Calculated properties

Calculations on TlIF₄ [C2/c] with hybrid DFT (HSE06) yield a computed direct gap Eg^dir of 4.36 eV, a computed Eg^SOC of 4.19 eV and a computed min. direct gap (incl. SOC) of 4.29 eV.

Calculations on NaPbO(AsO₄) [C2/c] with hybrid DFT (HSE06) yield a computed Eg of 2.8 eV.